DFT results

| Crystal | Space group | Case | Theory | Energy of substitution [eV] |
|---|---|---|---|---|
| PbNi3SnS2 | R-3m | Cu substituting for Pb, 1 in 4 | PBE | 1.1 |